Computed values

vacancy-ordered double perovskite K2PtBr6 [Fm-3m] / GGA-PBEsol / calculated band gap: 1.10 eV
Sr<sub>2</sub>HfSnO<sub>6</sub> [I4/m] / HSE / calculated smallest direct gap: 5.915 eV
ScAl<sub>2</sub>InO<sub>6</sub> [R3] / BLYP (remark: doubtful: it includes the strain energy of another functional's geometry) / formation energy: -2.81 eV/atom
cubic Na3PSe4 [I-43m] / PET-OMat-S (machine-learned potential) (remark: without LO-TO splitting) / highest zone-center phonon frequency: 393 cm-1
BaLaMn2O6 [P4/mmm], spins alternating (001) planes / DFT-LDA (remark: doubtful: it includes the strain energy of another functional's geometry) / energy relative to the ferromagnetic start: -37.51 meV per Mn atom
ZrMoN<sub>2</sub> [P-3m1] / WC / density of states within about 0.2 eV of the Fermi level: 0.309 states/eV per atom / mean Fermi velocity: 3.651 10⁵ m/s
Sn<sub>3</sub>N<sub>4</sub> [I-43d] / rev-vdW-DF2 / formation energy: 0.31 eV/atom
ordered Hf<sub>0.5</sub>Ti<sub>0.5</sub>O<sub>2</sub> [C2/m], +2.4% biaxial strain in the (001) plane / GGA-PBEsol / mean in-plane stress, positive in tension: 6.785 GPa